Computed values

MnNi4 in I4/m by revTPSS => energy of formation -0.1 eV per atom
Sb8S3 in R-3m, No. 166 by r2SCAN+rVV10 => energy of formation -0.1 eV per atom